DFT results

compound  symmetry  theory  volume [Å³/atom]
V₂Pt₃SSe₉  P3m1, no. 156  PBE+D3(BJ)  19.8